Simulation summary

CuCrS2 (R3m), (11-20) surface, 6.9 Å film by DFT (PBEsol) → surface energy per unit area 0.76 J/m2
alpha-quartz silica (P3<sub>1</sub>21), (0001) face, film 7.3 angstroms in thickness by Vashishta (force field) → surface energy per unit area 0.35 J/m2; vs experiment: SiO2 (quartz, P3121): mean surface energy 0.78 J/m² (powder)
AgCuNiSn (Pmn21), (100) surface, 6.7 Å film by PET-OMat-S (machine-learned potential) → surface energy per unit area 0.90 J/m2
rhombohedral Cu-Zn compound CuZn (R-3m), (11-20) face, film 5.3 angstroms in thickness by DFT (r2SCAN) → surface energy per unit area 1.39 J/m2
zinc-blende copper(I) bromide, (110) face, film 7.9 angstroms in thickness by PET-MAD-S 1.6 (machine-learned potential) (remark: doubtful: the cells may differ in a second way, such as a distortion that only some of them made, so their differences needn't come from the stated change) → surface energy per unit area 0.10 J/m2
ZnSiN2 (R3m), (11-20) surface, 7.7 Å film by PET-OMat-S (machine-learned potential) → surface energy per unit area 1.06 J/m2
zinc-blende indium phosphide (F-43m), (110) face, film 12.6 angstroms in thickness by DFT (PBE) → surface energy per unit area 0.59 J/m2; vs experiment: surface energy 0.86 J/m² (single crystal, (110) face, indentation bend fracture)
orthorhombic Pt-Ni-Al compound PtNiAl<sub>2</sub> (Pmmm), (110) face, film 4.2 angstroms in thickness by DFT (PBEsol) (remark: doubtful: it includes the strain energy of another functional's geometry) → surface energy per unit area 1.76 J/m2
trigonal CrCdSTe (P3m1), (11-20) face, film 3.8 angstroms in thickness by DFT (PBE) (remark: doubtful: it includes the strain energy of another functional's geometry) → surface energy per unit area 0.04 J/m2
ZrO2 (P42/nmc), (100) surface, 5.4 Å film by SevenNet-l3i5+D3(BJ) (machine-learned potential) → surface energy per unit area 1.90 J/m2; vs experiment: ZrO2 (tetragonal, P42/nmc): mean surface energy 0.9 J/m² (nanostructure, surface enthalpy, nanocrystalline samples, area from XRD crystallite size, oxide melt solution calorimetry)
AuAg2 (P-3m1), (10-11) surface, 9.6 Å film by EAM (force field) → surface energy per unit area 0.92 J/m2
CuPt-ordered GaAlAs2 (R3m), (11-20) surface, 4.0 Å film by DFT (PBEsol) → surface energy per unit area 0.62 J/m2
wurtzite cadmium sulphide (P6<sub>3</sub>mc), (11-20) face, film 10.3 angstroms in thickness by Stillinger-Weber (force field) → surface energy per unit area 0.92 J/m2
LaY (P-6m2), (11-20) surface, 9.0 Å film by SevenNet-l3i5 (machine-learned potential) → surface energy per unit area 0.54 J/m2
orthorhombic In<sub>2</sub>AlPAs<sub>2</sub> (Imm2), (010) face, film 6.2 angstroms in thickness by DFT (r2SCAN) → surface energy per unit area 0.69 J/m2
orthorhombic zirconium cobalt hydride (Cmcm), (100) face, film 7.1 angstroms in thickness by MACE-MPA-0 (machine-learned potential) → surface energy per unit area 1.57 J/m2